Computed values

| formula | space group | case | functional | remark | formation enthalpy [eV] |
|---|---|---|---|---|---|
| TaNbCo8Al2 | P3m1 | neutral Co-on-Al antisite (next to 3 Al, 12 Co and 1 Nb), 36-atom cell, from the pure elements | r2SCAN meta-GGA | - | 0.93 |
| Hf2Zr5C3N4 | No. 8 | neutral vacant zirconium site (site 1 of 5), 42-atom simulation cell, with respect to the elemental phases | PET-MAD-S 1.6 (machine-learned potential) | - | 7.91 |
| Na3Ca3InP4 | No. 186 | neutral antisite calcium on the sodium sublattice, 44-atom simulation cell, with respect to the elemental phases | optB88-vdW | doubtful: it includes the strain energy of another functional's geometry | -0.40 |
| NiSO4 | Cmcm | neutral S vacancy, 48-atom cell, from the pure elements | HSE06 hybrid DFT | not the ground state | 9.31 |
| HfIrRh2 | P4/mmm | neutral Hf vacancy, 32-atom cell, from the pure elements | r2SCAN meta-GGA | - | 6.01 |
| In4GaAs5 | I-4m2 | neutral Ga-on-In antisite (site 1 of 2), 30-atom cell, from the pure elements | DFT (PBEsol) | - | -0.17 |
| MgScAlO4 | No. 74 | neutral antisite scandium on the aluminum sublattice, 28-atom simulation cell, with respect to the elemental phases | SevenNet-l3i5 (machine-learned potential) | - | -1.11 |
| Ta2Pd9Zn | No. 123 | neutral antisite palladium on the tantalum sublattice, 24-atom simulation cell, with respect to the elemental phases | DFT (PBEsol) | - | 2.00 |
| WRuCu2Al6 | No. 38 | neutral antisite ruthenium on the aluminum sublattice (site 1 of 6), 30-atom simulation cell, with respect to the elemental phases | optB88-vdW | doubtful: it includes the strain energy of another functional's geometry | 0.32 |
| Fr2TlTaO4 | No. 44 | neutral antisite thallium on the tantalum sublattice, 32-atom simulation cell, with respect to the elemental phases | r2SCAN+D3(BJ)-ATM | - | 11.93 |
| KMg2Cd2As3 | No. 166 | neutral argon at an interstitial site, 32-atom simulation cell, with respect to the elemental phases | HSE06 hybrid DFT | doubtful: it includes the strain energy of another functional's geometry | 2.32 |
| EuRhAl4Si2 | No. 123 | neutral vacant rhodium site, 32-atom simulation cell, with respect to the elemental phases | HSE06 hybrid DFT | doubtful: it includes the strain energy of another functional's geometry | 4.74 |
| MgCd3STe3 | No. 160 | neutral vacant magnesium site, 32-atom simulation cell, with respect to the elemental phases | r2SCAN+D3(BJ) | doubtful | 3.91 |
| AgSbTe2 | No. 164 | neutral antisite silver on the antimony sublattice (site 1 of 2), 36-atom simulation cell, with respect to the elemental phases | TM | doubtful: it includes the strain energy of another functional's geometry | -0.28 |
| Ga7AlN5As3 | No. 8 | neutral antisite gallium on the arsenic sublattice (site 1 of 3), 32-atom simulation cell, with respect to the elemental phases | DFT-LDA | doubtful: it includes the strain energy of another functional's geometry | 1.01 |
| AgCu8Se6 | No. 148 | neutral copper self-interstitial, 30-atom simulation cell, with respect to the elemental phases | rev-vdW-DF2 | doubtful: it includes the strain energy of another functional's geometry | 0.13 |
| Ti6VMoC4 | No. 160 | neutral vacant carbon site (next to 1 Mo, 4 Ti and 1 V), 24-atom simulation cell, with respect to the elemental phases | DFT (PBEsol) | - | 2.57 |
| HfPtSe2Te2 | No. 164 | neutral antisite selenium on the hafnium sublattice, 24-atom simulation cell, with respect to the elemental phases | r2SCAN+rVV10 | - | 4.12 |
| Y2Pd6B | No. 225 | neutral vacant boron site, 36-atom simulation cell, with respect to the elemental phases | r2SCAN-L | doubtful: it includes the strain energy of another functional's geometry | -0.82 |
| Sc2Zn3Si | No. 69 | neutral vacant zinc site (site 1 of 2), 36-atom simulation cell, with respect to the elemental phases | DFT (PBEsol) | - | 1.47 |
| Ir3In7 | No. 229 | neutral antisite iridium on the indium sublattice (7-fold site), Ir-rich environment, 40 atoms per supercell | r2SCAN meta-GGA | doubtful | 0.85 |
| Hf5In3 | No. 65 | neutral vacant indium site (next to 8 Hf and 4 In), In-rich environment, 32 atoms per supercell | TM | doubtful: it includes the strain energy of another functional's geometry | 2.58 |
| Sc4HfTiO10 | No. 8 | neutral antisite titanium on the scandium sublattice (site 2 of 4), 48-atom simulation cell, with respect to the elemental phases | r2SCAN+D3(BJ) | - | 2.04 |
| Y2IrNiB2N2 | No. 115 | neutral yttrium self-interstitial, 32-atom simulation cell, with respect to the elemental phases | PET-OMat-S (machine-learned potential) | - | 7.84 |
| In4Ga2P5As | No. 8 | neutral vacant indium site (site 1 of 4), 36-atom simulation cell, with respect to the elemental phases | HSE06 hybrid DFT | doubtful: it includes the strain energy of another functional's geometry | 4.23 |
| ScRh3B | Pm-3m | neutral Rh vacancy, 35-atom cell, from the pure elements | DFT (PBEsol) | - | 1.26 |
| GaAl7Sb8 | P1 | neutral Al vacancy (site 2 of 7), 48-atom cell, from the pure elements | DFT (PBEsol) | doubtful | 2.52 |
| HfPdSi | No. 62 | neutral antisite palladium on the hafnium sublattice, 24-atom simulation cell, with respect to the elemental phases | AM05 | doubtful: it includes the strain energy of another functional's geometry | 2.11 |
| Sr5Ca3Si4 | No. 6 | neutral vacant strontium site (site 1 of 5), 24-atom simulation cell, with respect to the elemental phases | MACE-MPA-0+D3(BJ) (machine-learned potential) | - | 2.38 |
| Rh2AgZn3 | No. 123 | neutral antisite silver on the zinc sublattice (next to 4 Ag, 4 Rh and 6 Zn), 24-atom simulation cell, with respect to the elemental phases | r2SCAN+SOC | - | 1.20 |
| Ir4InSe8 | No. 119 | neutral antisite indium on the selenium sublattice (3-fold site), 26-atom simulation cell, with respect to the elemental phases | DFT (PBEsol) | - | 1.00 |
| Cu2SnS2Se | No. 8 | neutral vacant tin site, 36-atom simulation cell, with respect to the elemental phases | MACE-MPA-0 (machine-learned potential) | - | 1.85 |